Computed values

C2H2 adsorbed on bare Ru(0001), coverage 0.99 per nm², intact / vdW-DF2 / d_min(C_ads-Ru_surf): 2.20 Å